{"formula": "RuFeP2", "sg": "Pmc21", "xc": "DFT-PBEsol", "density of states within about 0.4 eV of the Fermi energy [states/eV per atom]": 0.484, "near-E_F spin polarization [%]": -10.60, "largest local magnetic moment (spin contribution) [μB]": 0.165}